| formula | symmetry | system | functional | remark | result |
|---|---|---|---|---|---|
| an adlayer of CH3O on Si-terminated C49-TiSi2(021) (axes a < c < b) | - | 1.36 nm² cell | rev-vdW-DF2 | not checked against measurements; the surface itself rearranges; at best metastable in rev-vdW-DF2 | mean formation energy per adsorbate (11.8 per nm², against CH4(g), H2O(g) and H2(g)) 0.42 eV |
| m-HfO₂ (110) slab in vacuum (P21/c, 8 cation layers) | - | double-sided HCl adsorption, 3 per side per 38 Å² cell | r2SCAN+rVV10 | not checked against measurements; some molecules are loosely bound and turn easily; sensitive to the arrangement of H | magnitude of the difference between its faces' vacuum levels 0.04 eV; change in ionisation energy from the bare film (from the bulk band edge, mean of both faces) 2.60 eV |
| clean RuAl(110) surface | - | C atom (in C4H11NSi; bonded to 3 H and C; C-C 1.52 Å) of reacted SiH3(NEt2) (split into C4H11NSi (on Al and Ru) and 2 × H (on Ru)), coverage 1.00 × 10¹⁴ cm⁻² | r2SCAN on r2SCAN+rVV10 geometries | other products may be lower | Bader charge of C (ground state) 0.01 e |
| aqueous Si-O scission with H₂O₂ as the etching species (no O-O cleavage, Si(OSiH₃)₃-OH cluster for SiO₂) | - | with 3 extra explicit water molecules and 1 M etchant, via an associative route | ωB97M-V/SMD//B3LYP-D4 | this method missed its lab check | gas-phase electronic part of the Gibbs energy barrier at 25 °C 5.6 kJ/mol; continuum solvation part of the Gibbs energy barrier at 25 °C 20.4 kJ/mol; zero-point part of the Gibbs energy barrier at 25 °C 0.7 kJ/mol; thermal enthalpy part of the Gibbs energy barrier at 25 °C -5.4 kJ/mol; entropic (-TΔS) part of the Gibbs energy barrier at 25 °C 66.6 kJ/mol |
| freestanding (001)-oriented Hf₀.₅Zr₀.₅O₂ thin film 2 cation layers thick, cut from the ferroelectric orthorhombic Pca2_1 phase | - | spontaneous polarization along c, Hf/Zr/Hf/Zr plane sequence, 1 OH⁻/26 Å² added to the + face, 1 H⁺/26 Å² to the − face | LDA on r2SCAN+rVV10 geometries | not checked against measurements | energy of the crystal that it was cut from relative to the bulk monoclinic (P21/c) phase 43.9 meV per cation |
| TiLa₃Sb₅ | #193 | structure optimized with r2SCAN | LAK | without dispersion, so weakly bound layers or chains may lie too far apart | product ρλ of resistivity and mean free path (constant mean free path, along a) 56.6 ×10⁻¹⁶ Ω m²; product ρλ of resistivity and mean free path (constant mean free path, along c) 19.0 ×10⁻¹⁶ Ω m²; product ρλ of resistivity and mean free path (constant mean free path, from the conductivity's mean over directions) 34.1 ×10⁻¹⁶ Ω m² |
| 180° domain wall on the (112̄0) plane in wurtzite Al₀.₈₃₃Sc₀.₀₈₃B₀.₀₈₃N | - | armchair IDB, one randomly generated alloy supercell, N = 240 sites | r2SCAN on r2SCAN+rVV10 geometries | not checked against measurements | wall energy 233 mJ/m²; mean barrier for the wall to move one step, held flat 228 mJ/m² |
| polar orthorhombic (Pca21) HfO2 with Ce on 6.25% of the cation sites, with the dopants filling adjacent cation planes in turn, normal to the polar phase's c axis | - | stress-free, Hf30Ce2O64 cell | r2SCAN | - | lattice constant a 5.269 Å; lattice constant b 5.060 Å; lattice constant c 5.087 Å |